## am-InGaZnO4, Ga atom (bonded to 4 O; 3.95 Å from the defect) at an O vacancy (charge 0; the missing O was bonded to 2 In, 1 Ga and 1 Zn; nearest metals In at 1.8 Å, Zn at 1.9 Å, Ga at 2.2 Å, In at 2.7 Å and Zn at 3.2 Å)
HSE06 on r²SCAN geometries results
remark: such values missed their lab check; a learned potential made the glass
⁷¹Ga quadrupolar coupling constant C_Q: 26.9 MHz